First-principles data

r²SCAN ΔSCF on r²SCAN+rVV10 geometries gives a surface Hf atom (bonded to 4 F and 4 O; 2.2 Å below the adsorbate-free surface's top heavy atom) beside intact adsorbed ClF3 on fluorinated monoclinic HfO2(-111), with 18.3 F per nm² (coverage 0.76 per nm²) (remark: its lab check passed, but had no case like this; the surface is metastable, as it has a lower form; partly dissociated, with a bond stretched by over 18%; its calibration, in a metal, may not carry over; a bond of the surface opens; less sure for a transition metal in a compound) an E_B(Hf 4f7/2) (adsorbate-free surface E_vac = 0, calibrated to one experimental line) of 24.77 eV.